{"formula": "Tl5Br4I", "sg": "C2/m", "xc": "PET-OMat-S (machine-learned potential)", "bulk modulus [GPa]": 16}
{"formula": "Co4Ni", "sg": "C2/m", "xc": "PBEsol+SOC", "magnetic moment [μB per atom]": 1.40}
{"formula": "Cd3ZnS4(11-20) surface", "sg": "R3m", "case": "slab thickness = 8.1 Å", "xc": "hybrid DFT (HSE06)", "surface energy [J/m²]": 0.37}
{"formula": "Ca3Mg7In4", "sg": "P-1", "xc": "DFT (PBEsol)", "density of states within about 0.4 eV of the Fermi level [states/eV per atom]": 0.476}